Crystal, Space group, Method, Result
PbGeTe₂, R3̄m, r2SCAN+rVV10, electron DOS mass m_de 0.78 m₀; N_c at room temperature 1.7e+19 cm⁻³; energy distance from the lowest conduction band to the next 0.10 eV; hole eff. mass 0.12 m₀; density of states effective mass of holes 0.24 m₀; effective density of states in the valence band at room temperature 2.9e+18 cm⁻³
InIr₄La, F4̄3m, r²SCAN, average La Bader charge 1.51 e; average Ir Bader charge -0.58 e; average In Bader charge 0.81 e
C₂₀S₂F₁₄, C2/m, r2SCAN with spin–orbit coupling, spin splitting of the valence band 0.00 meV; coefficient α of the SOC-induced valence-band spin splitting 0.00 eV Å; conduction-band spin splitting 0.00 meV; conduction band spin splitting parameter α_c 0.00 eV Å
Fe₂(HPO₃)₃ (ferric phosphite), P6₃/m, r2SCAN+U, compression modulus 26 GPa
Mn2AsTe2, R-3m, r2SCAN+rVV10, real part of the dielectric constant at a wavelength of 633 nm -5.4; imaginary permittivity ε″ at 633 nm 14
ReK₂I₂Br₄, C2/m, r2SCAN+rVV10, ΔE to next VB (same spin) 0.03 eV
IrCo₂, P6/mmm, r²SCAN, ρλ along the worst axis 11.3 ×10⁻¹⁶ Ω m²; degree of transport spin polarisation 14 %
C₇H₄O₂ClF, P1̄, r2SCAN+rVV10, elastic constant C45 -4.9 GPa; elastic constant C46 -3.8 GPa; elastic constant C56 0.7 GPa